Calculated properties

Within r²SCAN, Y diffusion along the Rh(111)/Ti-terminated TiN(111) coincidence interface (matched at 16:13 surface cells, rotated by 13.9°, TiN strained by -0.4% and -0.4%) (remark: this method missed its lab check; an idealized interface) is found to have a relative energy of substitutional Y, referenced to the most stable Y state there of 0.00 eV and a ΔE(Y_Rh–V_Rh) vs. the lowest-energy Y configuration there of 0.94 eV.